{"compound": "interstitially incorporated O₂ molecule in amorphous indium-zinc oxide (In:Zn molar ratio of 5:1)", "system": "at a site beside a void where it rests at charge 0 as a triplet O2 molecule, with O bonded to In at 2.37 Å, In at 2.44 Å, and O bonded to no metal, Fermi level at the conduction band minimum, against O2 gas", "method": "HISS", "remark": "a learned potential made the glass; not checked against measurements, and a related check on crystals missed; without dispersion; one site in one model", "energy required to form the defect in charge state 0 [eV]": 1.17, "energy required to form the defect in charge state -2 [eV]": 0.20}
{"compound": "fluorine substituting for oxygen in amorphous indium gallium zinc oxide (In:Ga:Zn = 5:1:6)", "system": "in place of an O atom that was bonded to Zn at 2.02 and 2.03 Å and In at 2.17 and 2.19 Å, Fermi level at the bottom of the conduction band, with 1/2 F₂ and 1/2 O₂ as references", "method": "DD-PBE0", "remark": "a learned potential made the glass; not checked against measurements; one site in one model", "energy required to form the defect in charge state +1 [eV]": -1.00, "energy required to form the defect in charge state -1 [eV]": -0.32}
{"compound": "CH₂CHC(O)CHCHCHCH on Ni(111)", "method": "r2SCAN+rVV10//rev-vdW-DF2", "remark": "the same calculation in rev-vdW-DF2 missed its lab check; close to its periodic image, so may depend on the cell's size", "formation energy (gas-phase references: CH₄, H₂O, H₂) [eV]": 7.16}
{"compound": "surface-bound Ru(CH₃NC(CH₃)NCH₂) on ruthenium (0001)", "method": "RPBE//rev-vdW-DF2", "remark": "the same calculation in rev-vdW-DF2 missed its lab check", "formation energy relative to Ru(s), CH₄(g), NH₃(g) and H₂(g) [eV]": 6.29}
{"compound": "MoHCp2 adsorbed on Mo(321)", "method": "RPBE//rev-vdW-DF2", "remark": "the same calculation in rev-vdW-DF2 missed its lab check; some starts fell apart, so it may be short-lived", "formation energy with Mo(s), CH₄(g) and H₂(g) as reference states [eV]": 10.78}
{"compound": "self-trapped holes (peroxide, charge state +2) in amorphous In-Ga-O (In:Ga = 1:5)", "system": "on atoms within a few Å of an O site at the VBM, initial O–Ga bond lengths 1.84, 1.89 and 1.95 Å, EF at the CBM, relative to the pristine film", "method": "HSE", "remark": "a learned potential made the glass; not checked against measurements, and a related check on crystals missed; one site in one model", "energy required to form the defect in charge state +2 [eV]": 4.00}
{"compound": "CH2CHCH adsorbed on Si-terminated TaSi2(10-12)", "method": "rev-vdW-DF2", "remark": "this method missed its lab check", "ΔEf [CH₄(g)/H₂(g) reference] [eV]": 2.38}
{"compound": "CCCC adsorbed on Si-terminated PtSi(011) (axes b < a < c)", "method": "r2SCAN+rVV10//rev-vdW-DF2", "remark": "the same calculation in rev-vdW-DF2 missed its lab check", "ΔEf [CH₄(g)/H₂(g) reference] [eV]": 8.45}
{"compound": "F on O's site in amorphous In-Ga-Zn oxide (In:Ga:Zn = 2:3:1)", "system": "at an O site originally bonded to In at 2.05 Å, In at 2.08 Å, In at 2.11 Å, Fermi level at the conduction band minimum, against ½F2 and ½O2", "method": "r²SCAN", "remark": "a learned potential made the glass; not checked against measurements; one site in one model; the ion has left its site, so it's more like an interstitial near a neutral vacancy", "energy required to form the defect in charge state -1 [eV]": 0.66}
{"compound": "SiF adsorbed on Si-terminated NiSi2(111)", "method": "optB88-vdW//rev-vdW-DF2", "remark": "the same calculation in rev-vdW-DF2 missed its lab check", "formation energy (gas-phase references: HF, SiH₄, H₂) [eV]": -1.04}
{"compound": "Cp adsorbed on Rh(111) precovered with 3.0 I per nm²", "system": "simulation cell of 1.01 nm² in the surface plane", "method": "optB88-vdW//rev-vdW-DF2", "remark": "the same calculation in rev-vdW-DF2 missed its lab check on clean surfaces", "ΔEf [CH₄(g)/H₂(g) reference] [eV]": 3.80, "E_ads − E_ads(clean surface), positive if weaker [eV]": 0.10}
{"compound": "cyclo[CH2CH2CH2CH2CH2CH2CH2CH] adsorbed on Ir(211)", "method": "RPBE//rev-vdW-DF2", "remark": "the same calculation in rev-vdW-DF2 missed its lab check", "ΔEf [CH₄(g)/H₂(g) reference] [eV]": 7.33}
{"compound": "interstitial oxygen in amorphous gallium zinc oxide (Ga:Zn = 2:1)", "system": "at a site where it rests at charge 0 as a peroxide ion, with O bonded to Ga at 1.94 Å, Ga at 1.96 Å, and O bonded to Ga at 1.89 Å, Zn at 2.33 Å, Fermi level at the conduction band minimum, against ½O2", "method": "HSE", "remark": "a learned potential made the glass; not checked against measurements, and a related check on crystals missed; one site in one model", "energy required to form the defect in charge state 0 [eV]": 0.98, "energy required to form the defect in charge state -2 [eV]": -2.43}
{"compound": "V_O near the a-ZrO₂/a-Al₂O₃ interface", "system": "0.1 Å from interface 1 in a-Al₂O₃, coordinated by 1 Al and 2 Zr, EF at the a-ZrO₂ VBM, chemical potential referenced to O₂ molecules", "method": "HISS", "remark": "one site in one model; not checked against measurements", "formation energy of the -1 charge state [eV]": 11.98, "formation energy of the -2 charge state [eV]": 17.80}
{"compound": "N on O's site in amorphous In-Ga-Zn oxide (In:Ga:Zn = 1:3:2)", "system": "at an O site originally bonded to Ga at 1.84 Å, Zn at 1.88 Å, In at 2.22 Å, Fermi level at the conduction band minimum, against ½N2 and ½O2", "method": "DD-PBE0", "remark": "a learned potential made the glass; not checked against measurements, and a related check on crystals missed; a single hole may be bound too weakly; one site in one model", "energy required to form the defect in charge state 0 [eV]": 4.51}
{"compound": "Co(CH3C(CH2)CH3)Cl adsorbed on Al/Co-terminated CoAl(110)", "method": "RPBE//rev-vdW-DF2", "remark": "the same calculation in rev-vdW-DF2 missed its lab check", "formation energy relative to Co(s), CH₄(g), HCl(g) and H₂(g) [eV]": 3.38}
{"compound": "self-trapped holes (peroxide, charge state +2) in amorphous In-Zn-O (In:Zn = 1:5)", "system": "on atoms within a few Å of an O site at the top of the valence band, originally bonded to Zn at 1.97 Å, Zn at 1.98 Å, Zn at 2.09 Å, In at 2.10 Å, Fermi level at the conduction band minimum, against the perfect film", "method": "r²SCAN", "remark": "a learned potential made the glass; not checked against measurements, and a related check on crystals missed; one site in one model; the holes would rather be in the valence band", "energy required to form the defect in charge state +2 [eV]": 2.47}
{"compound": "nitrogen substituting for oxygen in amorphous indium gallium zinc oxide (In:Ga:Zn = 2:1:1)", "system": "EF at CBM, vs. ½N₂ and ½O₂, original O-site coordination: 1 Zn (1.98 Å) + 3 In (2.07, 2.15, 2.28 Å)", "method": "HISS", "remark": "a learned potential made the glass; not checked against measurements, and a related check on crystals missed; one site in one model", "energy required to form the defect in charge state +1 [eV]": 5.91, "energy required to form the defect in charge state -1 [eV]": 3.91}
{"compound": "adsorbed CH₃CO on Ni/Si-terminated NiSi(111)", "method": "RPBE//rev-vdW-DF2", "remark": "the same calculation in rev-vdW-DF2 missed its lab check", "formation energy (gas-phase references: CH₄, H₂O, H₂) [eV]": 1.94}
{"compound": "interstitial hydrogen in amorphous indium gallium oxide (In:Ga = 1:1)", "system": "mean across sites, EF at CBM, reservoir ½H₂", "method": "HSE06 (relaxed in HSE06)", "remark": "a learned potential made the glass; not checked against measurements; some of its traps are shallow in r2SCAN, and may ionise in a larger cell", "energy required to form the defect in charge state -1 [eV]": 0.71}
{"compound": "CH₃CH₂C(O)CCHCHCH on Co(0001)", "method": "rev-vdW-DF2", "remark": "this method missed its lab check", "formation energy (gas-phase references: CH₄, H₂O, H₂) [eV]": 6.20}
{"compound": "Ir(CH₂CHCH₂)(CO) adsorbed on Si-terminated IrSi(011) (axes b < a < c)", "method": "rev-vdW-DF2", "remark": "this method missed its lab check", "formation energy relative to Ir(s), CH₄(g), H₂O(g) and H₂(g) [eV]": 3.39}
{"compound": "AlH(CH₃) adsorbate on the NiAl(110) slab with mixed Al–Ni termination and a pre-existing Al adlayer of 12.8 atoms/nm²", "system": "simulation cell of 0.94 nm² in the surface plane", "method": "RPBE//rev-vdW-DF2", "remark": "the same calculation in rev-vdW-DF2 missed its lab check on clean surfaces; an adsorbed state may be short-lived", "formation energy relative to Al(s) and CH₄(g) [eV]": 0.54, "E_ads − E_ads(clean surface), positive if weaker [eV]": 0.65}
{"compound": "SiH₃SiH/MoSi₂(110) (tetragonal phase, Mo/Si-terminated)", "method": "r2SCAN+rVV10//rev-vdW-DF2", "remark": "the same calculation in rev-vdW-DF2 missed its lab check", "ΔEf [SiH₄(g)/H₂(g) reference] [eV]": -1.95}
{"compound": "V_Si near the SiO₂/Si(001) interface, model 3", "system": "site coordinated to 4 Si in the Si layer, 2.0 Å from interface 2, Fermi level at the top of the Si valence band, with respect to elemental Si", "method": "HSE", "remark": "one site in one model; a nearby site is lower; a lower state of another sort isn't counted; not checked against measurements", "formation energy of the +2 charge state [eV]": 4.05}
{"compound": "vacant N site near the junction of Si₃N₄ with the (001) surface of Si", "system": "d = 0.3 Å into a-Si₃N₄ from interface 1, 3 Si nearest neighbors, EF − EV(Si) = 0, N₂-molecule chemical potential", "method": "r²SCAN", "remark": "one site in one model; the defect moves or rebonds away from this site; not checked against measurements", "formation energy of the -1 charge state [eV]": 3.38}
{"compound": "Cl at an interstitial site in amorphous In-Ga-Zn oxide (In:Ga:Zn = 2:1:2 at. ratio)", "system": "where at charge -1 it settles as chloride, Cl forming a 2.33 Å bond to Zn and a 2.78 Å bond to In, Fermi level at the bottom of the conduction band, ½Cl₂ as the reference state", "method": "DD-PBE0", "remark": "a learned potential made the glass; not checked against measurements; one site in one model", "energy required to form the defect in charge state -1 [eV]": -1.44}
{"compound": "SiOCH(CH₃)₂ on a C54 TiSi₂(131) surface terminated by both Si and Ti atoms (indexed with a < b < c)", "method": "RPBE//rev-vdW-DF2", "remark": "the same calculation in rev-vdW-DF2 missed its lab check", "formation energy ΔEf with respect to gaseous CH₄, H₂O, SiH₄ and H₂ [eV]": 1.31}
{"compound": "CH₃C(O)CHC(C)O adsorbed on the Si-terminated CoSi₂(111) surface", "method": "optB88-vdW//rev-vdW-DF2", "remark": "the same calculation in rev-vdW-DF2 missed its lab check; the surface itself rearranges", "formation energy (gas-phase references: CH₄, H₂O, H₂) [eV]": 5.07}
{"compound": "Ta(CH₃)F₄ adsorbed on the Al-terminated Al₃Ta(110) surface", "method": "optB88-vdW//rev-vdW-DF2", "remark": "the same calculation in rev-vdW-DF2 missed its lab check; some starts fell apart, so it may be short-lived", "formation energy relative to Ta(s), CH₄(g), HF(g) and H₂(g) [eV]": -5.99}
{"compound": "Cl at an interstitial site in amorphous In-Ga-Zn oxide (In:Ga:Zn = 2:2:1 at. ratio)", "system": "at a site where it rests at charge -1 as a chloride ion, with Cl bonded to In at 2.60 Å, In at 2.61 Å, In at 2.65 Å, In at 2.86 Å, Fermi level at the conduction band minimum, against ½Cl2", "method": "DD-PBE0", "remark": "a learned potential made the glass; not checked against measurements; one site in one model", "energy required to form the defect in charge state -1 [eV]": -1.36}
{"compound": "Al(C2H5)(EtCp) adsorbed on Al-terminated RuAl(100)", "method": "rev-vdW-DF2", "remark": "this method missed its lab check", "formation energy with Al(s), CH₄(g) and H₂(g) as reference states [eV]": 7.22}